DFT results

| formula | space group | theory | result |
|---|---|---|---|
| Li2HgGeO4 | I-42m | r²SCAN | volume per atom 11.8 Å3/atom |
| HgIn₄Te₂Se | P2/m, #10 | HSEsol | calculated band gap 0.00 eV |
| CsZnTiOF5 | Imma | r²SCAN+rVV10 | formation enthalpy -3.21 eV per atom |
| Ba₂NdSbO₆ | R3̄, #148 | r²SCAN | maximum directional lattice thermal conductivity at 300 K from the Boltzmann transport equation with r2SCAN 1.49 W m⁻¹ K⁻¹ |